Simulation summary

Th2CTe (R-3m) | vdW-DF3-opt2 | density: 10.23 g/cm³ | energy above competing phases: -96 meV/atom | states at Fermi level: 0.23 per eV per atom
SrThCu₂Sn₂ (P-3m1) | DFT (r2SCAN) | density: 7.48 g/cm³ | energy above competing phases: 0 meV/atom | cohesive energy: 4.21 eV/atom | states at Fermi level: 0.28 per eV per atom
SrGa₂Br₅Cl (P2₁2₁2₁) | r2SCAN+rVV10 | density: 4.16 g/cm³ | energy above competing phases: 5 meV/atom | cohesive energy: 3.32 eV/atom
rock-salt HgTe (Fm-3m) | r2SCAN+rVV10 | density: 9.87 g/cm³ | energy above competing phases: 94 meV/atom | cohesive energy: 1.69 eV/atom | states at Fermi level: 0.60 per eV per atom; vs lab value: HgTe (F-43m): density = 8.2 g/cm³ (300 K), cohesive energy = 1.6 eV per atom (298 K)
HfRh2Be (Fm-3m) | DFT (r2SCAN) | density: 11.53 g/cm³ | energy above competing phases: 87 meV/atom | cohesive energy: 6.08 eV/atom | states at Fermi level: 0.11 per eV per atom
CaIn2Te4 (Cccm) | r2SCAN+rVV10 | density: 5.46 g/cm³ | cohesive energy: 3.32 eV/atom
LiCaN (Pnma) | optB86b-vdW | density: 2.40 g/cm³ | energy above competing phases: -39 meV/atom
tetragonal BaTiO₃ (P4mm) | r2SCAN+rVV10 | density: 6.05 g/cm³ | energy above competing phases: -47 meV/atom | cohesive energy: 6.63 eV/atom; vs lab value: density = 5.9 g/cm³ (single crystal, given as specific gravity)
bixbyite-type Cr₂O₃ | r2SCAN+U | density: 5.03 g/cm³ | energy above competing phases: 65 meV/atom; vs lab value: Cr2O3 (eskolaite, R-3c): density = 5.21 g/cm³ (298 K)
TiH₄As₂O₉ (I4) | DFT (r2SCAN) | density: 3.36 g/cm³ | energy above competing phases: 43 meV/atom | cohesive energy: 4.38 eV/atom; vs lab value: TiH4As2O9 (α, P21/c): density = 3.34 g/cm³
LaWN₃ (Pna2₁) | DFT (r2SCAN) | density: 9.35 g/cm³ | energy above competing phases: 6 meV/atom | cohesive energy: 6.47 eV/atom
MgPt (Pm-3m) | DFT (r2SCAN) | density: 11.81 g/cm³ | energy above competing phases: 31 meV/atom | cohesive energy: 4.58 eV/atom | states at Fermi level: 0.45 per eV per atom